DFT results

With DFT-PBEsol, we obtain for Bi2CaMn(100) surface (P4/nmm) (4.5 Å thin film) (remark: not the ground state) a net moment of 0.99 μB/atom.